Calculated properties

PBEsol on r2SCAN geometries predicts that a chromium-for-silicon substitution (Cr<sub>Si</sub>) in tantalum disilicide [P6<sub>2</sub>22] has a local magnetic moment on Cr of 2.14 μ_B. r2SCAN meta-GGA predicts that an H atom (neighbours In at 1.81 Å (which has 4 O), In at 1.86 Å (5 O); nearest O at 2.28 and 2.51 Å) at interstitial H (charge -1; as H on metal; nearest metals In at 1.8 Å, In at 1.9 Å, Ga at 2.6 Å, Ga at 3.0 Å and Ga at 3.1 Å) in indium gallium oxide (amorphous, 1 In per 2 Ga) (remark: such values missed their lab check, which had only other elements; a learned potential made the glass; usually not the lowest form at this charge; includes a lasting rearrangement of the glass) has a C_Q(²H) of 0.069 MHz and an EFG tensor asymmetry of 0.21. LAK on r2SCAN geometries predicts that an O atom (bonded to 1 In and 2 Ga; to 3 Ga without the defect; 1.50 Å from the defect) at an O vacancy (charge +2; the missing O was bonded to 1 In and 2 Ga; nearest metals Ga at 1.7 Å, Ga at 1.8 Å, In at 2.1 Å, Ga at 2.9 Å and Ga at 3.2 Å) in amorphous In-Ga oxide (In:Ga = 1:1) (remark: such values missed their lab check; a learned potential made the glass; includes a lasting rearrangement of the glass) has a ¹⁷O quadrupole coupling constant (C_Q) of 3.67 MHz. HISS gives vacant O site near the junction of Al<sub>2</sub>O<sub>3</sub> with the (001) surface of Si (2.3 Å into the amorphous Al2O3 from interface 2, the lower (001) face of Si against Al2O3, at a site bonded to 3 Al, Fermi level at the VBM of Si, against O2 molecules) (remark: one site in one model; includes a wider rearrangement of the stack; not checked against measurements) an E^f (q = +1) of 5.10 eV. HSE06 hybrid DFT predicts that an O vacancy with added NH near the interface of amorphous Al2O3 on β-Ga2O3(-201) (1.1 Å into the β-Ga2O3 from interface 1) (remark: one site in one model; not checked against measurements) has a passivation reaction energy (negative if exothermic) exchanging atoms with N2 molecules and H2 molecules (Fermi level at mid-gap of β-Ga2O3) of -1.09 eV and a passivation reaction energy (negative if exothermic) from NH3, releasing H2 (Fermi level at mid-gap of β-Ga2O3) of 0.03 eV. r2SCAN meta-GGA gives Si on Ga's site next to Ti on Ga's site in beta-Ga2O3 [C2/m] (charge +1, at a 4-fold site of Ga and a 6-fold site of Ga, Cs symmetry, local vibrational mode: the 4th highest of 4, mostly of atoms other than the defect's Si) (remark: may lie within the host's longitudinal optical band) a fraction of the mode's kinetic energy on one O atom 1.66 Å from the defect Si atom of 0.41, a highest single-atom kinetic energy fraction of the mode among 3 O neighbors at 1.65 Å from the defect Si atom of 0.19, a proportion of the vibrational mode's kinetic energy carried by an O neighbour 1.65 Å away from the Si of the defect (2nd greatest share of 3 such neighbours) of 0.16, a proportion of the vibrational mode's kinetic energy carried by an O neighbour 1.65 Å away from the Si of the defect (3rd greatest share of 3 such neighbours) of 0.15 and a KE(defect Si)/KE(mode) of 0.03. ωB97X-D3(BJ) gives the protonolysis reaction BCl<sub>3</sub>(g) + CH<sub>3</sub>C(O)OH(g) → BCl<sub>2</sub>OC(CH<sub>3</sub>)(O)(g) + HCl(g) a length of the reacting B–Cl bond in the first reactant of 1.74 Å, a Mayer bond order of the reacting B-Cl bond in the first reactant of 1.33, a Hirshfeld atomic charge on boron in reactant 1 of 0.16 e, a r(H-O) for the reacting bond of reactant 2 of 0.97 Å and a BO_Mayer(H–O) of the reacting bond in reactant 2 of 0.95. harmonic transition-state theory on r2SCAN+rVV10//rev-vdW-DF2 gives the decomposition of surface-bound (CH3)2NNH2 to surface-bound CH3N(CH2)NH2 and H on Ru(0001) with 5.9 coadsorbed Cl atoms per nm² (simulation cell of 1.02 nm² in the surface plane) (remark: the same calculation in rev-vdW-DF2 missed its lab check on clean surfaces' barriers; any barrier to entering the layer is left out; may be too fast, as any rise to the separated fragments isn't counted) a common logarithm of the reaction probability per surface collision from the gas phase at 300 °C, layer blocking not included of 0.0. LAK on r2SCAN geometries predicts that an O atom (bonded to 2 Ga and 2 Zn; 2.99 Å from the defect) at an O vacancy with one H 2.1 Å away (charge -1; as H on metal; the missing O was bonded to 1 In, 1 Ga and 1 Zn; the metals nearest to the vacant site are Zn at 1.5 Å, Ga at 1.6 Å, In at 2.4 Å, Ga at 3.1 Å and Zn at 3.3 Å) in amorphous oxide with a metal composition of In:Ga:Zn = 1:3:2 (remark: such values missed their lab check; a learned potential made the glass; the structure isn't a minimum in HSE06; metals trap two of the electrons, and in HSE06 such forms are almost never as stable as charge +1) has a ¹⁷O quadrupole coupling constant (C_Q) of -1.73 MHz. r2SCAN ΔSCF on HSE06 geometries predicts that an O atom (bonded to 1 H at 1.00 Å, 1 Ga at 2.02 Å and 2 In at 2.18 to 2.44 Å; bonded to the added H; 3.0 Å into the amorphous In3GaZn2O8 from the interface) at an O vacancy with added 2 H (charge +4; 2.1 Å into the amorphous In3GaZn2O8 from the interface) in a stack of amorphous HfO2 on amorphous In3GaZn2O8 (remark: atoms' shifts narrowly missed their lab check; one small model of the interface; includes a wider rearrangement of the stack; the passivant doesn't stay bonded at the defect) has an oxygen 1s binding energy minus its average over the interior of the amorphous In<sub>3</sub>GaZn<sub>2</sub>O<sub>8</sub> lacking the defect of 2.47 eV. r2SCAN on HSE06 geometries predicts that a nitrogen antisite on the boron site next to a boron antisite on the nitrogen site (N<sub>B</sub>–B<sub>N</sub>) in h-boron nitride [P6<sub>3</sub>/mmc] (at the measured lattice, charge +1, spin 1/2, about Cs symmetry, nucleus: N with 1 N at 1.34 Å and 2 B at 1.45 to 1.54 Å, with the most spin) (remark: the sign means little, as η is near 1) has a ¹⁴N quadrupole coupling constant e²qQ/h of 3.20 MHz. HSE06 hybrid DFT gives zinc substituted on the Sn sublattice and paired with a neighbouring S vacancy in free-standing 1T-SnS<sub>2</sub> monolayer (remark: such sites, shapes and spins missed their lab check) a total spin magnetization for charge state -2 of 0.0 μ_B, a Zn–S bond length to the nearest neighbor (q = -2) of 2.35 Å and a net Bader charge of Zn in the -2 charge state of 1.00 e. r2SCAN meta-GGA predicts that an O atom (bonded to 1 Ga and 2 Zn; to 1 Ga and 3 Zn without the defect; 2.84 Å from the defect) at an O vacancy holding one H (charge +1; as H on metal; the missing O was bonded to 2 Ga and 1 Zn; nearest metals Zn at 1.7 Å, Ga at 1.8 Å, Ga at 3.1 Å, Ga at 3.3 Å and Ga at 3.3 Å) in gallium zinc oxide (amorphous, 2 Ga per 1 Zn) (remark: such values missed their lab check; a learned potential made the glass) has a ¹⁷O quadrupole coupling constant (C_Q) of 4.24 MHz and an EFG tensor asymmetry of 0.23. harmonic transition-state theory on rev-vdW-DF2 gives SiF<sub>2</sub>I<sub>2</sub>(ads) → SiF<sub>2</sub>I(ads) + I(ads) on Ti<sub>5</sub>Si<sub>3</sub>(0001) with mixed Si/Ti termination (remark: this method missed its lab check on barriers; the program warned about an electronic state; an adsorbate has partly split; it probably has a faster way to split) a log10 of the forward rate constant in s⁻¹ at 200 °C of 11.1, a log10 of the forward rate constant in s⁻¹ at 300 °C of 11.4 and a log10 of the forward rate constant in s⁻¹ at 400 °C of 11.6. r2SCAN with semicore states gives an In atom (bonded to 6 O at 2.11 to 2.27 Å) in amorphous oxide with a metal composition of In:Ga:Zn = 1:2:1 (defect-free, quenched sample 7) (remark: such values missed their lab check, which had only other elements; a learned potential made the glass) a ¹¹⁵In nuclear quadrupole coupling constant (C_Q) of -136 MHz. r2SCAN+rVV10 predicts that an adsorbed Al monomer on compressively strained W(110) (3%, biaxial) has a d<sub>min</sub>(adatom–W) at the saddle point of the lowest-energy hopping path of 2.56 Å, an adatom height at the transition state of the easiest hop, relative to the clean surface's outermost atom of 2.16 Å, a Bader partial charge at the lowest-barrier hop's transition state of 0.80 e and a magnitude of the adatom's Hirshfeld spin moment at the transition state of the lowest-barrier hop of 0.17 μ_B. r2SCAN+rVV10//rev-vdW-DF2 gives the reaction Al(N(CH3)2)3* → Al(N(CH3)2)2* + N(CH3)2* on Al/Sc-terminated Al3Sc(111) precovered with 2.0 Me-amd per nm² (2.03 nm² cell, Me-amd: N,N'-dimethylacetamidinate) (remark: the same calculation in rev-vdW-DF2 missed its lab check on clean surfaces' barriers) an E<sub>TS</sub> − E<sub>IS</sub>, with the adsorbed reactant as initial state of 0.71 eV, a transition-state energy relative to the gas-phase reactant of -0.97 eV and a ΔE<sub>TS</sub> relative to the clean surface (gas-phase reference for both) of 0.65 eV. RPBE gives nitrogen diffusion along the Σ11 (113)[1-10] symmetric tilt grain boundary in face-centered cubic iridium (remark: the same calculation in r2SCAN missed its lab check) an E<sub>m</sub>(N_i) along [1-10] of 1.05 eV and an E<sub>m</sub>(N_i) along [33-2] of 1.32 eV. rev-vdW-DF2//r2SCAN+rVV10 predicts that the reaction 1/2 Cl2(g) → Cl(surface) on Cl-adsorbed InP(110) (θ = 12.2 Cl/nm², initially adsorbate-free surface) (1.47 nm² cell) (remark: r2SCAN+rVV10 missed its lab check on metals; a rebuilt layer, which a real surface needn't reach) has a mean reaction energy between 10.9 nm⁻² and this coverage of -1.36 eV. transition-state theory on PBEsol with r2SCAN+rVV10's prefactor gives one adsorbed Zn atom on an Al(110) substrate (remark: the same calculation in r2SCAN+rVV10 missed its lab check on barriers) a k<sub>hop</sub> per path along the easiest direction (T = 25 °C) of 1.8e+06 s⁻¹, a k<sub>hop</sub> per path along the easiest direction (T = 100 °C) of 3.2e+07 s⁻¹, a k<sub>hop</sub> per path along the easiest direction (T = 250 °C) of 8.9e+08 s⁻¹ and a k<sub>hop</sub> per path along the easiest direction (T = 400 °C) of 5.6e+09 s⁻¹. ωB97M-V/SMD//B3LYP-D4 gives the Ga-O bond-breaking step in the wet etch of Ga(OH)<sub>2</sub>(H<sub>2</sub>O)-OSi(OH)<sub>3</sub> (cluster model of Ga silicate) by aqueous H<sub>2</sub>O<sub>2</sub> (O-O bond retained) (3 further explicit waters, etchant at 1 mol/L, a path on which the metal first binds the new group) (remark: this method missed its lab check; includes the metal's uptake of water; the metal may hold too few waters; forms with a further bridge, which can be much lower, were left out) an electronic energy of the reactant complex relative to the isolated reactants of -86.9 kJ/mol, an electronic energy of the first saddle point (Ga–O bond formation) measured from the separated reactants of -62.8 kJ/mol, an electronic energy ΔE of intermediate 1 (bond unbroken, new ligand other than H₂O on the metal centre) with respect to the free reactants of -64.8 kJ/mol, an electronic energy of TS2 (2 H transfers) relative to the separated reactants of -40.7 kJ/mol, an IM2 electronic energy vs. isolated reactants (non-water ligand added to metal, target bond unbroken) of -67.7 kJ/mol and a ΔE(TS3) vs. separated reactants (2 H transfers) of -36.7 kJ/mol. transition-state theory with Eckart tunneling on ωB97M-V//ωB97X-D3(BJ) predicts that the gas-phase protonolysis NiCl<sub>2</sub> + HN(CH<sub>3</sub>)<sub>2</sub> → Ni(N(CH<sub>3</sub>)<sub>2</sub>)Cl + HCl (remark: this method missed its lab check on rates; the pair may be trapped as a complex) has a base-10 logarithm of the limiting high-pressure rate constant k<sub>∞</sub> in cm³ molecule⁻¹ s⁻¹ at 100 °C of -20.9, a base-10 logarithm of the limiting high-pressure rate constant k<sub>∞</sub> in cm³ molecule⁻¹ s⁻¹ at 200 °C of -19.3, a base-10 logarithm of the limiting high-pressure rate constant k<sub>∞</sub> in cm³ molecule⁻¹ s⁻¹ at 300 °C of -18.1 and a base-10 logarithm of the limiting high-pressure rate constant k<sub>∞</sub> in cm³ molecule⁻¹ s⁻¹ at 400 °C of -17.3. optB88-vdW//rev-vdW-DF2 gives *Al(CH<sub>2</sub>CHCH<sub>2</sub>)I<sub>2</sub> → *Al(CH<sub>2</sub>CHCH<sub>2</sub>)I + *I on NiAl(100) (Al-terminated) (remark: this method puts whole depositions too far uphill) a reaction energy with each species adsorbed separately of -0.15 eV. rev-vdW-DF2 gives the band of the Si-O stretch of OH bonded to Hf and Si (one mode per cell) at the reacting site before the step O-HfCl3* + H2Se → O-HfCl2(SeH)* + HCl (earlier: HfCl4 binds at O-H and loses Cl as HCl) on (101) surface of α-cristobalite SiO<sub>2</sub> with 4.9 Q³ silanols/nm² (1.6 nm² cell) (remark: not checked against measurements; less sure, as it couples to atoms that were held) an IR intensity per cell with the field normal to the surface of 47 km/mol. r2SCAN on HSE06 geometries gives F on O's site next to a vacancy of O in cubic Y2O3 [Ia-3] (charge 0, spin 1/2, about C1 symmetry, nucleus: Y with 5 O at 2.27 to 2.32 Å, 4.05 Å from the atom with the most spin) a net unpaired spin inside the atomic Voronoi polyhedron of 0.109 electrons. HSE06 hybrid DFT predicts that a cadmium-for-silicon substitution (Cd<sub>Si</sub>) in 4H-carborundum [P6<sub>3</sub>mc] (4H polytype, charge +1, spin 3/2, on the hexagonal site of Si, about C3v symmetry, nucleus: C with 4 Si at 1.88 to 1.89 Å, 2.88 Å from the atom with the most spin, mean of 6 alike) has an isotropic ¹³C hyperfine coupling constant of 3.61 MHz, a dipolar ¹³C hyperfine coupling constant T (A∥ = a<sub>iso</sub> + 2T) of 2.20 MHz, a net unpaired spin inside the atomic Voronoi polyhedron of 0.058 electrons, an atomic s spin population ρ<sub>s</sub> (PAW sphere) of 0.003 electrons and a site-projected net spin of p character (PAW sphere) of 0.036 electrons. LAK on r2SCAN geometries predicts that an O atom (bonded to 4 In; 2.93 Å from the defect) at an O vacancy holding one H (charge +1; as H on metal; the missing O was bonded to 2 In, 1 Ga and 1 Zn; nearest metals Ga at 1.8 Å, Zn at 2.3 Å, In at 2.6 Å, In at 2.9 Å and In at 3.1 Å) in amorphous oxide with a metal composition of In:Ga:Zn = 3:1:1 (remark: such values missed their lab check; a learned potential made the glass) has a ¹⁷O quadrupole coupling constant (C_Q) of 1.82 MHz. rev-vdW-DF2//r2SCAN+rVV10 gives the removal of one surface atom as SiS(g) on initially bare CoSi2(111), ending in a Si-Co-Si trilayer, after adsorbing 3.6 S per nm² (1.10 nm² cell) (remark: not checked against measurements; a rebuilt layer, which a real surface needn't reach; an upper bound) an E<sub>rem</sub>, lowest value among the sites found, any ligands sourced from the surface of 2.71 eV. RPBE ΔSCF on r2SCAN+rVV10 geometries gives a surface Cu atom (bonded to 8 Cu, and to O of the adsorbate; 0.1 Å above the adsorbate-free surface's top heavy atom; one of 4 alike) beside reacted N2O (split into N2 (on Cu) and O (on Cu)) on bare Cu(100) surface (coverage 0.99 per nm²) (remark: other products may be lower) a Cu 2p3/2 BE (vs. E<sub>F</sub>, one-point calibration to experiment) of 932.36 eV and a Cu 2p3/2 core-level shift with respect to the substrate line of -0.45 eV. optB86b-vdW on r2SCAN geometries predicts that vanadium diffusing interstitially in ruthenium monosilicide [Pm-3m] (remark: not checked against measurements; a lower path may be missing) has a migration barrier in all three dimensions of 0.24 eV, a transition-state solution energy of V, highest saddle, vs. elemental bulk V of 6.58 eV and an activation energy for migration as a true interstitial, with no stop on a host atom's site of 0.16 eV. r2SCAN meta-GGA predicts that an O atom (neighbours Zn at 1.86 Å (which has 4 O), Zn at 1.95 Å (4 O), Zn at 1.99 Å (4 O), In at 2.45 Å (4 O); 3.61 Å from the defect) at an O vacancy with one H 2.1 Å away (charge -1; as H on metal; the missing O was bonded to 3 In; the metals nearest to the vacant site are In at 1.8 Å, In at 2.1 Å, In at 2.5 Å, In at 3.7 Å and In at 3.7 Å) in amorphous oxide with a metal composition of In:Ga:Zn = 3:1:2 (remark: not checked against measurements; a learned potential made the glass; the structure isn't a minimum in HSE06; it may ionize in a larger cell; metals trap two of the electrons, and in HSE06 such forms are almost never as stable as charge +1; without the cell's charged background, about 0.2 eV higher per unit of positive charge; with the core hole its sign may differ) has an initial-state O 1s core-level shift (CLS) from the mean O binding energy in the defect-free film of -0.09 eV and an O 1s binding energy shift without final-state effects, relative to the same atom in the absence of the defect of -0.44 eV. DLPNO-CCSD(T)/CBS//B3LYP-D4 plus ωB97M-V/SMD solvation predicts that the aqueous cleavage of the Si-C bond of SiF3-C≡CH (a cluster model of a low-k film, as made or after a plasma) by OH⁻ (3 further explicit waters, etchant at 1 mol/L, associative path) (remark: this method missed its lab check; the change with temperature is unreliable) has a log10(k<sub>Eyring</sub>/s⁻¹) per bond at 80 °C with 1 mol/L etchant of 0.0.